{"compound": "4H-silicon carbide", "space_group": "P63mc", "system": "chromium atom occupying a carbon lattice site, 4H polytype, quasi-cubic (k) C site, neutral, 2 unpaired electrons, Cr relaxed off-site into an interstitial-beside-vacancy configuration, 1×10²⁰ cm⁻³, 300 K, RTA", "method": "HSE06 (partly with r2SCAN force constants) + T-matrix and Boltzmann transport", "remark": "the same calculation in r2SCAN missed its lab check; leaves out scattering by the defect's spin or reorientation; from a small supercell, whose images affect the defect strongly", "ν at 50% cumulative κL [THz]": 2.4, "phonon mean free path (MFP) at which cumulative κ reaches 50% of the total [nm]": 2300}
{"compound": "Ti2AlC", "space_group": "P63/mmc", "system": "Mₙ₊₁AXₙ structure, (0001) plane sheared along [1-100], remaining stresses relaxed to zero", "method": "RPBE", "true stress in shear at 1.4% strain [GPa]": 1.48, "true stress in shear at 3.5% strain [GPa]": 3.62, "true stress in shear at 7% strain [GPa]": 6.69, "true stress in shear at 8.8% strain [GPa]": 7.80, "true stress in shear at 10.5% strain [GPa]": 8.52, "true stress in shear at 11.4% strain [GPa]": 8.63}
{"compound": "TiN(111) with a mixed O/OH termination (O:OH = 2:1) filling all sites of the next N layer", "system": "C atom (in C4H12N, which has no bond to the surface; bonded to 2 H and 2 C; one of 2 alike) of reacted BuNH2 (turned into C4H12N (with H from the slab, with no bond to the surface)), adsorbed at an areal density of 1.08/nm²", "method": "r2SCAN ΔSCF on r2SCAN+rVV10 geometries", "remark": "not checked against measurements; an idealized termination; other products may be lower", "initial-state part of the C 1s shift (relative to C bonded to 2 H and 2 C in gaseous BuNH2, a mean over 2 such atoms, after adding the adsorbate-free surface's work function) [eV]": 0.99}
{"compound": "the reaction RhCp(CO)2* → Rh(CO)2* + (Cp)* on Rh(211) precovered with 7.3 CO per nm²", "system": "1.78 nm² cell", "method": "RPBE//rev-vdW-DF2", "remark": "the barrier may be too high, as the path starts above the reactants' lowest state; the clean surface's value is doubtful", "transition-state destabilisation relative to the clean surface, both energies referenced to the gas (positive = less stable) [eV]": 3.33}
{"compound": "wurtzite aluminum nitride", "system": "carbon atom occupying a nitrogen lattice site complexed with a carbon atom occupying a nitrogen lattice site, charge -1, spin 1/2, about Cs symmetry, nucleus: Al with 2 N at 1.89 Å and 2 C at 1.94 to 1.97 Å, 1.97 Å from the atom with the most spin", "method": "PBEsol on HSE06 geometries", "²⁷Al CQ [MHz]": -3.53, "local spin population from Voronoi analysis [electrons]": 0.042}
{"compound": "extra N atom at an interstitial site inside free-standing monolayer InSe", "method": "r2SCAN+rVV10", "remark": "such values missed their lab check", "(0/+) defect level above the top of the valence band [eV]": 0.14, "(0/+) defect level below the bottom of the conduction band [eV]": 1.93, "(+1/0) charge transition level relative to the vacuum level [eV]": -6.12, "(-/0) defect level above the top of the valence band [eV]": 1.01, "(-/0) defect level below the bottom of the conduction band [eV]": 1.06, "(0/-1) charge transition level relative to the vacuum level [eV]": -5.26}
{"compound": "Zn substituting for Si at the coincidence interface of Si-terminated CoSi2(111) with β-Si3N4(0001)", "system": "substituting for Si 0.7 Å from the interface plane, one solute atom per 0.49 nm², matched at 4:1 surface cells, rotated by 0°, Si3N4 strained by -1.2% and -1.2%", "method": "r2SCAN meta-GGA", "remark": "not checked against measurements; an idealized interface, with no sites tried inside the Si3N4; depends on the coverage, as the cell is narrow", "impurity segregation energy with respect to a substitutional lattice site in bulk CoSi2 (negative if bound) [eV]": -0.11}
{"compound": "the reaction Ru(tmm)(CO)3(g) + 13/3 O2(g) → Ru(s) + 4 CO2(g) + 3 CO(g) + 7/3 H2(g) + 2/3 H2O(g)", "system": "tmm: trimethylenemethane", "method": "RPBE//rev-vdW-DF2", "remark": "this method missed its lab check, putting depositions too far uphill", "electronic reaction energy ΔEr [eV]": -15.03, "thermodynamic driving force as ΔG of reaction at 200 °C, each gas at 1 bar [eV]": -18.34, "thermodynamic driving force as ΔG of reaction at 300 °C, each gas at 1 bar [eV]": -18.93, "thermodynamic driving force as ΔG of reaction at 400 °C, each gas at 1 bar [eV]": -19.53}
{"compound": "β-Si3N4(0001) (NH2: 6.0/nm², NH: 6.0/nm²)", "system": "reaction N-H* + As(NMe2)3 → N-As(NMe2)2* + HNMe2 (first ligand exchange), cell area 1.50 nm²", "method": "r2SCAN+rVV10", "remark": "charges from the smooth valence density", "QTAIM charge on the reacting H atom at the transition state [e]": 0.52, "QTAIM charge on the reacting As atom at the transition state [e]": 1.44}
{"compound": "hydroxylated (0001) surface of wurtzite ZnO with 5.6 bridging OH groups per nm²", "system": "surface O atom (bonded to 2 H and Zn; donating an H bond to Cl, donating 2 H bonds to O; 0.6 Å above the adsorbate-free surface's top heavy atom) beside reacted Cl2 (split into Cl (on Zn) and Cl (on O and Zn)), adsorbed at an areal density of 0.92/nm²", "method": "r2SCAN ΔSCF on r2SCAN+rVV10 geometries", "remark": "its lab check passed, but had no case like this; the slab has an unscreened polarization field; the slab's own field lowers the top's lines by roughly 0.2 eV against the substrate's; other products may be lower", "BE(O 1s) relative to E_vac of the surface prior to adsorption (single-line experimental calibration) [eV]": 535.77, "binding energy offset of the oxygen 1s photoemission peak from the substrate's own peak [eV]": 2.49, "O 1s core-level shift excluding final-state screening, relative to the same line of the substrate [eV]": 0.76}
{"compound": "hafnium carbide", "space_group": "Fm-3m", "system": "under (001)[110] shear, all other stress components relaxed", "method": "r2SCAN meta-GGA", "volumetric strain at a shear strain of 1.4% [%]": 0.0, "volumetric strain at a shear strain of 3.5% [%]": 0.0, "volumetric strain at a shear strain of 7% [%]": 0.0, "volumetric strain at a shear strain of 10.5% [%]": 0.0, "volumetric strain at a shear strain of 14% [%]": -0.1, "volumetric strain at a shear strain of 17.5% [%]": 0.0}
{"compound": "bulk solid phase of SrF2", "space_group": "Fm-3m", "system": "etch reaction SrF2(s) + 2 C2H6(g) → Sr(C2H5)2(g) + 2 HF(g)", "method": "r2SCAN+rVV10", "overall ΔE per removed atom [eV]": 10.43}